Computed values

S2 Sn1 (R-3m, No. 166), under uniaxial strain of +2.4% in the [1-100] direction | r2SCAN+D3(BJ) | ΔE vs. the undeformed cell: 4.857 meV atom⁻¹ | applied uniaxial stress (σ > 0 for tension): 2.815 GPa
beta-GaSe, under uniaxial strain of -2% in the [11-20] direction | rev-vdW-DF2 | ΔE vs. the undeformed cell: 2.851 meV atom⁻¹ | applied uniaxial stress (σ > 0 for tension): -1.778 GPa
Cs2 S3 Si1 (C2/m, No. 12), under uniaxial strain of +2% in the [100] direction | r2SCAN | ΔE vs. the undeformed cell: 0.870 meV atom⁻¹ | applied uniaxial stress (σ > 0 for tension): 0.464 GPa
C4 Ga4 Si1 (P6_3mc, No. 186), +1.5% biaxial strain parallel to (0001) | PBEsol (remark: doubtful: two programs disagree under PBEsol) | ΔE vs. the undeformed cell: 7.079 meV atom⁻¹
Co2NiCu (P21/m), +3% uniaxial strain along [100], other dimensions held | EAM (force field) | ΔE vs. the undeformed cell: 7.920 meV atom⁻¹ | applied uniaxial stress (σ > 0 for tension): 7.080 GPa
beta-MoSi2 (P6_222, No. 180), under uniaxial strain of +3% in the [0001] direction | SevenNet-0 (machine-learned potential) | ΔE vs. the undeformed cell: 1.822 meV atom⁻¹ | applied uniaxial stress (σ > 0 for tension): 1.254 GPa
Co1 Mn1 (P3m1, No. 156), +2.4% biaxial strain parallel to (10-10) | CHGNet 0.3.0 (machine-learned potential) | ΔE vs. the undeformed cell: 7.210 meV atom⁻¹ | ⟨σ∥⟩ (tension positive): 4.306 GPa
B4 Mn1 (Pnnm, No. 58), under uniaxial strain of +0.75% in the [100] direction | PET-OMat-S (machine-learned potential) | ΔE vs. the undeformed cell: 0.528 meV atom⁻¹ | applied uniaxial stress (σ > 0 for tension): 3.215 GPa
C5 Fe1 O5 (C2/c, No. 15), -1.2% biaxial strain parallel to (100) | r2SCAN+rVV10 | ΔE vs. the undeformed cell: 0.309 meV atom⁻¹ | ⟨σ∥⟩ (tension positive): -0.308 GPa
As1 Ga1 In4 Sb4 (Imm2, No. 44), +0.8% biaxial strain parallel to (001) | PBEsol (remark: doubtful) | ΔE vs. the undeformed cell: 0.739 meV atom⁻¹
stannite Cu2ZnGeTe4, -0.5% biaxial strain parallel to (110) | vdW-DF-cx | ΔE vs. the undeformed cell: 0.428 meV atom⁻¹ | ⟨σ∥⟩ (tension positive): -0.475 GPa
O3 Te1 (R-3c, No. 167), under uniaxial strain of -1.6% in the [0001] direction | PET-OMAD-S (machine-learned potential) | ΔE vs. the undeformed cell: 1.394 meV atom⁻¹ | applied uniaxial stress (σ > 0 for tension): -2.142 GPa